ZrVMo (Imma, orthorhombic) | DFT (PBE) | volume: 17 Å³/atom
HoAgSe2 (P-421m) | r2SCAN meta-GGA | volume: 24 Å³/atom